First-principles data

Compound & Space group & System & Theory & Remark & Relative energy vs. the Cm ordering with 0% heteroatomic pairs [meV/atom] \\
\hline
Al2InGaSe2S2 & Cm & Cm order with 67% unlike pairs & rev-vdW-DF2 & doubtful: it relaxed to a cell whose proportions differ from the given one's by over 8% & -6.290 \\